First-principles data

crystal	space group	functional	result
Ti₂SbTe₂	R-3m	r2SCAN+rVV10	E_exf 25.2 meV/Å^2; energy cost per atom of exfoliating a layer 64 meV atom⁻¹; density of states D(E_F) of the free-standing layer 0.64 per eV per atom; work function of the layer 4.91 eV; layer thickness between outermost atomic planes 6.71 Å
GdHIBr	P6₃mc	r2SCAN+rVV10	E_exf 14.3 meV/Å^2; energy cost per atom of exfoliating a layer 48 meV atom⁻¹; work function difference ΔΦ between the two faces of the monolayer 0.18 eV
Ti3SbS8	R-3m	r2SCAN+rVV10	E_exf 17.4 meV/Å^2; energy cost per atom of exfoliating a layer 62 meV atom⁻¹; exfoliation energy E_exf referenced to a more stable stacking sequence 19.1 meV/Å^2; density of states D(E_F) of the free-standing layer 0.27 per eV per atom; work function of the layer 5.95 eV
TaS₂Br	Cmcm	r2SCAN+rVV10	E_exf 21.4 meV/Å^2; energy cost per atom of exfoliating a layer 70 meV atom⁻¹; single-layer ionisation potential 5.64 eV; electron affinity E_EA of the free-standing monolayer 4.54 eV
SrCaIrZn	R3m	r2SCAN+rVV10	E_exf 38.3 meV/Å^2; energy cost per atom of exfoliating a layer 153 meV atom⁻¹; density of states D(E_F) of the free-standing layer 0.86 per eV per atom; work function difference ΔΦ between the two faces of the monolayer 0.17 eV; layer thickness between outermost atomic planes 3.67 Å
Y₄TeS₂	R-3m	r2SCAN+rVV10	E_exf 140.6 meV/Å^2; energy cost per atom of exfoliating a layer 273 meV atom⁻¹; density of states D(E_F) of the free-standing layer 0.29 per eV per atom; band overlap energy of an isolated layer 0.53 eV; work function of the layer 3.53 eV
In2Cr3F8	P-1	r2SCAN+U+rVV10	E_exf 15.3 meV/Å^2; energy cost per atom of exfoliating a layer 37 meV atom⁻¹; single-layer ionisation potential 4.57 eV; electron affinity E_EA of the free-standing monolayer 2.40 eV; layer thickness between outermost atomic planes 5.62 Å
BiSb2Te4	R-3m	r2SCAN+rVV10	E_exf 22.5 meV/Å^2; energy cost per atom of exfoliating a layer 57 meV atom⁻¹; density of states D(E_F) of the free-standing layer 0.65 per eV per atom; work function of the layer 4.28 eV; layer thickness between outermost atomic planes 10.64 Å
Sb₂Se₂S	R-3m	r2SCAN+rVV10	E_exf 19.2 meV/Å^2; energy cost per atom of exfoliating a layer 53 meV atom⁻¹; single-layer ionisation potential 5.58 eV
MnGaSe₃	Cmc2₁	r2SCAN+rVV10	E_exf 18.9 meV/Å^2; energy cost per atom of exfoliating a layer 44 meV atom⁻¹; density of states D(E_F) of the free-standing layer 0.19 per eV per atom; band overlap energy of an isolated layer 0.33 eV
CaAu₂F₁₂	P-4m2	r2SCAN+rVV10	E_exf 9.9 meV/Å^2; energy cost per atom of exfoliating a layer 24 meV atom⁻¹; exfoliation energy E_exf referenced to a more stable stacking sequence 10.3 meV/Å^2; single-layer ionisation potential 10.27 eV
AuPSe	Pca2₁	r2SCAN+rVV10	E_exf 26.8 meV/Å^2; energy cost per atom of exfoliating a layer 148 meV atom⁻¹; single-layer ionisation potential 5.46 eV
ScAlSe₃	Ama2	r2SCAN+rVV10	E_exf 10.3 meV/Å^2; energy cost per atom of exfoliating a layer 25 meV atom⁻¹; exfoliation energy E_exf referenced to a more stable stacking sequence 15.5 meV/Å^2; single-layer ionisation potential 6.38 eV; electron affinity E_EA of the free-standing monolayer 4.52 eV
Al₂Si₂O₅(OH)₄	Cc	r2SCAN+rVV10	E_exf 33.3 meV/Å^2; energy cost per atom of exfoliating a layer 45 meV atom⁻¹; E_exf (unrelaxed layer) 49.6 meV/Å^2; work function difference ΔΦ between the two faces of the monolayer 3.00 eV
ZrSnSeS3	Pmn21	r2SCAN+rVV10	E_exf 16.2 meV/Å^2; energy cost per atom of exfoliating a layer 65 meV atom⁻¹; work function difference ΔΦ between the two faces of the monolayer 0.06 eV
YI₂Cl	C2/m	r2SCAN+rVV10	E_exf 8.7 meV/Å^2; energy cost per atom of exfoliating a layer 51 meV atom⁻¹; exfoliation energy E_exf referenced to a more stable stacking sequence 9.3 meV/Å^2
NiCrTe₄	C2/m	r2SCAN+rVV10	E_exf 26.2 meV/Å^2; energy cost per atom of exfoliating a layer 113 meV atom⁻¹; E_exf (unrelaxed layer) 34.1 meV/Å^2; exfoliation energy E_exf referenced to a more stable stacking sequence 28.4 meV/Å^2; density of states D(E_F) of the free-standing layer 0.21 per eV per atom
AuAlSe₂	C2	r2SCAN+rVV10	E_exf 21.2 meV/Å^2; energy cost per atom of exfoliating a layer 69 meV atom⁻¹; single-layer ionisation potential 5.72 eV
CuSeO₃ (copper(II) selenite)	C2/m	r2SCAN+rVV10	E_exf 22.8 meV/Å^2; energy cost per atom of exfoliating a layer 52 meV atom⁻¹; single-layer ionisation potential 5.76 eV; electron affinity E_EA of the free-standing monolayer 4.31 eV
La2Ir	P-3m1	r2SCAN+rVV10	E_exf 48.2 meV/Å^2; energy cost per atom of exfoliating a layer 248 meV atom⁻¹; exfoliation energy E_exf referenced to a more stable stacking sequence 53.2 meV/Å^2; density of states D(E_F) of the free-standing layer 0.77 per eV per atom; work function of the layer 2.75 eV
V₂Se	P4/nmm	r2SCAN+rVV10	E_exf 31.1 meV/Å^2; energy cost per atom of exfoliating a layer 51 meV atom⁻¹; density of states D(E_F) of the free-standing layer 0.51 per eV per atom; work function of the layer 4.23 eV; single-layer total magnetization 0.38 μB per formula unit
Tl₂UO₂S₂	C2/m	r2SCAN+rVV10	E_exf 31.7 meV/Å^2; energy cost per atom of exfoliating a layer 111 meV atom⁻¹; single-layer ionisation potential 5.09 eV
Lu2Te5O13	P-1	r2SCAN+rVV10	E_exf 49.2 meV/Å^2; energy cost per atom of exfoliating a layer 69 meV atom⁻¹; single-layer ionisation potential 5.76 eV
BaPb₂(CO₃)₂F₂	R-3m	r2SCAN+rVV10	E_exf 29.9 meV/Å^2; energy cost per atom of exfoliating a layer 53 meV atom⁻¹; single-layer ionisation potential 5.57 eV; electron affinity E_EA of the free-standing monolayer 1.03 eV
TiTe₂ (titanium ditelluride)	P-3m1	r2SCAN+rVV10	E_exf 22.5 meV/Å^2; energy cost per atom of exfoliating a layer 93 meV atom⁻¹; density of states D(E_F) of the free-standing layer 0.44 per eV per atom; work function of the layer 4.95 eV; layer thickness between outermost atomic planes 3.43 Å
VOF₃ (vanadyl trifluoride)	P2₁/c	r2SCAN+rVV10	E_exf 14.9 meV/Å^2; energy cost per atom of exfoliating a layer 35 meV atom⁻¹; single-layer ionisation potential 10.26 eV; electron affinity E_EA of the free-standing monolayer 6.39 eV; layer thickness between outermost atomic planes 4.45 Å
GaGeS	R-3m	r2SCAN+rVV10	E_exf 16.1 meV/Å^2; energy cost per atom of exfoliating a layer 33 meV atom⁻¹; single-layer ionisation potential 4.94 eV; electron affinity E_EA of the free-standing monolayer 4.37 eV; layer thickness between outermost atomic planes 7.70 Å
C₂HAgN₄O₂	P2₁/c	r2SCAN+rVV10	E_exf 21.5 meV/Å^2; energy cost per atom of exfoliating a layer 70 meV atom⁻¹; single-layer ionisation potential 5.94 eV; electron affinity E_EA of the free-standing monolayer 4.08 eV; layer thickness between outermost atomic planes 2.74 Å
ordered BiOBr₀.₅Cl₀.₅	P4mm	r2SCAN+rVV10	E_exf 22.1 meV/Å^2; energy cost per atom of exfoliating a layer 56 meV atom⁻¹; work function difference ΔΦ between the two faces of the monolayer 0.02 eV
PdO₂ (palladium dioxide)	R-3m	r2SCAN+rVV10	E_exf 13.3 meV/Å^2; energy cost per atom of exfoliating a layer 35 meV atom⁻¹; exfoliation energy E_exf referenced to a more stable stacking sequence 26.6 meV/Å^2; single-layer ionisation potential 7.93 eV
InSbS	C2/m	r2SCAN+rVV10	E_exf 18.5 meV/Å^2; energy cost per atom of exfoliating a layer 97 meV atom⁻¹; single-layer ionisation potential 5.57 eV; electron affinity E_EA of the free-standing monolayer 3.42 eV
FeNbS₅	P2₁/m	r2SCAN+rVV10	E_exf 24.7 meV/Å^2; energy cost per atom of exfoliating a layer 61 meV atom⁻¹; density of states D(E_F) of the free-standing layer 0.36 per eV per atom; work function of the layer 5.18 eV; layer thickness between outermost atomic planes 7.16 Å